Crystal & Space group & Case & Theory & Resistivity times mean free path, ρλ (along c) [10⁻¹⁶ Ω m²] \\
\hline
W$_{5}$Mo & P$\bar{3}$m1 & - & PBEsol & 7.464 \\
Zr$_{2}$CuH$_{2}$ & I4/mmm & - & PBEsol & 12.47 \\
La$_{2}$Si$_{2}$Te & R$\bar{3}$m & on the lattice of La2Ge2Te & r2SCAN & 145.4 \\
BaCa$_{4}$Mg & P4/mmm & - & PBEsol & 20.88 \\
Ca$_{2}$ZnSnN & P4/mmm & on the lattice of Ca2MgSnN & PBEsol & 10.64 \\
TaCu$_{3}$Zn$_{2}$ & P4/mmm & - & PBEsol & 20.46 \\
HfPd$_{2}$P$_{2}$ & P$\bar{3}$m1 & - & r2SCAN & 8.393 \\
LaCu$_{2}$Ge$_{2}$ & I4/mmm & - & PBEsol & 13.03 \\